{"formula": "CdTe", "sg": "P63/mmc", "case": "at 4 GPa", "xc": "vdW-DF2", "mean Fermi velocity [10⁵ m/s]": 2.834}